formula, symmetry, theory, result
Ca2GeN, Cmcm, DFT (r2SCAN), mean Bader charge (Ca) 1.38 e; mean Bader charge (Ge) -0.80 e; mean Bader charge (N) -1.96 e
Ba2AlSn3, Cm, DFT (r2SCAN), mean Bader charge (Ba) 1.22 e; mean Bader charge (Al) 0.47 e; mean Bader charge (Sn) -0.97 e
VCrGe, Pnma, DFT (r2SCAN), mean Bader charge (V) 0.73 e; mean Bader charge (Cr) 0.40 e; mean Bader charge (Ge) -1.13 e
Ba2Y(BO3)2Cl, P21/m, DFT (r2SCAN), mean Bader charge (Ba) 1.63 e; mean Bader charge (Y) 2.31 e; mean Bader charge (B) 2.40 e; mean Bader charge (O) -1.59 e; mean Bader charge (Cl) -0.83 e
Sr2FeO4, I4/mmm, r²SCAN+U, mean Bader charge (Sr) 1.59 e; mean Bader charge (Fe) 1.94 e; mean Bader charge (O) -1.28 e
Fr5USe5, C2/m, r²SCAN+rVV10, mean Bader charge (Fr) 0.76 e; mean Bader charge (U) 2.04 e; mean Bader charge (Se) -1.17 e
Nd2Cu2Cd, P4/mbm, DFT (r2SCAN), mean Bader charge (Nd) 1.34 e; mean Bader charge (Cu) -0.99 e; mean Bader charge (Cd) -0.70 e
KPbMnCl6, C2/c, r²SCAN+U+rVV10, mean Bader charge (K) 0.87 e; mean Bader charge (Pb) 1.34 e; mean Bader charge (Mn) 1.63 e; mean Bader charge (Cl) -0.64 e
Sc5Mg2Co2Pd, P4/mbm, DFT (r2SCAN), mean Bader charge (Sc) 1.31 e; mean Bader charge (Mg) 0.64 e; mean Bader charge (Co) -2.86 e; mean Bader charge (Pd) -2.12 e
AcIF2, P-3m1, r²SCAN+rVV10, mean Bader charge (Ac) 2.36 e; mean Bader charge (I) -0.68 e; mean Bader charge (F) -0.84 e
SrRhZnSi2, I-4m2, DFT (r2SCAN), mean Bader charge (Sr) 1.36 e; mean Bader charge (Rh) -0.94 e; mean Bader charge (Zn) 0.12 e; mean Bader charge (Si) -0.26 e
C12H12AuClF6N3P, P-1, r²SCAN+rVV10, mean Bader charge (N) -1.16 e; mean Bader charge (H) 0.11 e; mean Bader charge (Au) 0.93 e; mean Bader charge (C) 0.22 e; mean Bader charge (P) 4.00 e; mean Bader charge (Cl) -0.51 e
FeNi6Zn5, Cmmm, DFT (r2SCAN), mean Bader charge (Fe) 0.46 e; mean Bader charge (Ni) -0.26 e; mean Bader charge (Zn) 0.22 e
Ba3Bi2O6, P-1, DFT (r2SCAN), mean Bader charge (Ba) 1.58 e; mean Bader charge (Bi) 1.59 e; mean Bader charge (O) -1.32 e
Ti2Ta3Nb2, C2/m, DFT (r2SCAN), mean Bader charge (Ti) 0.98 e; mean Bader charge (Ta) -0.56 e; mean Bader charge (Nb) -0.15 e
MnNi2Ir6, P-1, DFT (r2SCAN), mean Bader charge (Mn) 0.93 e; mean Bader charge (Ni) 0.28 e; mean Bader charge (Ir) -0.25 e